Simulation summary

When Ba4CeRh3O12 (#12) is calculated with DFT-r2SCAN, the average volume per atom is 14.6 Å³/atom.
We ran r2SCAN+U on LaCe3O4 (#221) and found that its average volume per atom is 16.4 Å³/atom.
We ran DFT-r2SCAN on TaRh2Au (#59) and found that its average volume per atom is 15.3 Å³/atom.
We ran r2SCAN+U+rVV10 on CsMnIn2Br5 (I4/mcm) and found that its average volume per atom is 33.0 Å³/atom.
We ran r2SCAN+rVV10 on LiTlReBr6 (P-31c) and found that its average volume per atom is 31.0 Å³/atom.
When Pd2ZrTe4 (Cmcm) is calculated with DFT-r2SCAN, the average volume per atom is 24.8 Å³/atom.
We ran r2SCAN+rVV10 on Y2OTe2 (#12) and found that its average volume per atom is 24.4 Å³/atom.
When Pt4Ga3Ge (#6) is calculated with DFT-r2SCAN, the average volume per atom is 16.3 Å³/atom.
We ran r2SCAN+U+rVV10 on Rb3VCl6 (#15) and found that its average volume per atom is 28.4 Å³/atom.
When AgBiCuF6 (#15) is calculated with r2SCAN+U, the average volume per atom is 15.3 Å³/atom.
We ran r2SCAN+U+rVV10 on ordered MnI2.5Br0.5 (#6) and found that its average volume per atom is 34.5 Å³/atom.
We ran r2SCAN+rVV10 on Rb8O3Cl2 (#12) and found that its average volume per atom is 33.5 Å³/atom.
We ran r2SCAN+rVV10 on CsUTe2Cl (#11) and found that its average volume per atom is 39.4 Å³/atom.
When Y2RuCu3Ga4 (#115) is calculated with DFT-r2SCAN, the average volume per atom is 16.9 Å³/atom.
We ran r2SCAN+rVV10 on Rb6SeI2Br2 (#12) and found that its average volume per atom is 48.9 Å³/atom.
When Gd(SH)2Cl (P21/m) is calculated with r2SCAN+rVV10, the average volume per atom is 17.4 Å³/atom.